Simulation summary

In8Ga3AlAs12 (space group #82), temperature: 300, bands: hse06, carriers: electrons, doping: 19 | strained cells' levels (r2SCAN, without spin-orbit coupling) | electron deformation potential 7.0 eV